r2SCAN run on La3Au3Zn8 (Immm, orthorhombic) finished: volume = 19.7 Å³/atom
r2SCAN run on CdPtF6 (R-3, rhombohedral) finished: shear modulus = 16.2 GPa, Young's modulus = 41.7 GPa, Poisson ratio = 0.29, density = 6.34 g/cm³, hydrostatic bulk modulus = 31.0 GPa, universal anisotropy index = 4.3; vs measured: density = 6.28 g/cm³ (LiSbF6 type, powder)